Task: estimate the rMS-RPBEl result for RhTi<sub>2</sub> in I4/mmm, No. 139.
Answer: E<sub>form</sub> -0.66 eV/atom